crystal; symmetry; method; E_f [eV per atom]
Mo2EuRbO8; P4/nnc; r2SCAN; -2.48
CsZrF5; P4/mmm; r2SCAN; -3.78